Within r2SCAN+rVV10, Ba3Au4As4 [#12] is found to have a lightness in the CIE L*a*b* color space of 74, a CIE 1976 a* coordinate of -3, a CIE 1976 b* coordinate of 6 and a CIE 1976 a,b chroma of 7.

Within DFT-r2SCAN, Y8As4P3S [#166] is found to have a lightness in the CIE L*a*b* color space of 66, a CIE 1976 a* coordinate of 0.00, a CIE 1976 b* coordinate of 2 and a CIE 1976 a,b chroma of 2.

PdPtCu6 [P4/mmm] was studied in DFT-r2SCAN, where its lightness in the CIE L*a*b* color space equals 83, its CIE 1976 a* coordinate equals 2, its CIE 1976 b* coordinate equals 5 and its CIE 1976 a,b chroma equals 6.

Within DFT-r2SCAN, RhPtGa4 [#141] is found to have a lightness in the CIE L*a*b* color space of 84, a CIE 1976 a* coordinate of 10, a CIE 1976 b* coordinate of 23 and a CIE 1976 a,b chroma of 25.